HfNbN2 (P4/mmm); DFT (LDA) (remark: doubtful); ⟨v_F⟩: 8.525 10⁵ m/s
ordered Sn0.25Si0.75C (P-43m), uniaxially strained by +1% along [111], zero transverse strain; DFT-PBEsol (remark: without LO-TO splitting); highest phonon wavenumber at q = 0 (without LO–TO splitting): 774 1/cm
Pb2SnTiO6 (I4/m); DFT-r2SCAN; average electron effective mass: 0.37 m_0
Bi4SbO4Br (C2/m); DFT-PBE; formation energy: -0.8 eV/atom
HfMoSe4 (P-3m1), +1.5% biaxial strain parallel to (0001); DFT (LDA); mean density of states in a window of roughly ±0.4 eV centred on E_F: 0.196 states/eV per atom
hexagonal-diamond Ge, under +1.5% shear between [1-100] and [0001]; PET-OMAD-S (machine-learned potential); strain energy: 0.595 meV/atom; stress in shear: 0.548 GPa
HfNbTi2O8 (Cmmm); DFT-PBE; largest local spin magnetic moment μ_spin: 0.257 Bohr magnetons
TaMoCN (P3m1); DFT-r2SCAN; formation energy: -0.5 eV/atom